Simulation summary

With r2SCAN+rVV10, we obtain for a surface Ta atom (bonded to H and 10 Ta, and to N of the adsorbate; 0.1 Å above the adsorbate-free surface's top heavy atom) beside reacted SiMe2(NMe2)2 (split into C4H12NSi (on Ta), C2H5N (on Ta) and H (on Ta)) on bare Ta(110) slab (at a coverage of 0.81/nm²) (remark: other products may be lower) a r(Ta-H) of 2.02 Å, a d_min(Ta–Ta) of 2.82 Å, a longest Ta–Ta bond length of 3.43 Å and a Ta(surface)-N(adsorbate) bond distance of 2.19 Å.